Calculated properties

PBEsol gives Cu3In2AlO6 (C2/m, monoclinic) a lowest optical phonon frequency at Γ (imaginary shown as negative) of 72.47 cm^-1.
PET-OMat-S (machine-learned potential) gives Ga4AlP4As (Imm2, orthorhombic) a lowest optical phonon frequency at Γ (imaginary shown as negative) of 68.06 cm^-1.